Computed values

Ru [P63/mmc], Au solute atom at the (0001) surface, unreconstructed, with the A step (close-packed, with a square microfacet), on the vicinal (01-19) surface with terraces 10.5 Å wide on average, between A and B steps in turn, one Au per 8.1 Å of step, with Au as an adatom on the terrace, in an fcc hollow by DFT-PBEsol (remark: converged only to about 0.04 eV) => work function minus that of the bare surface -0.11 eV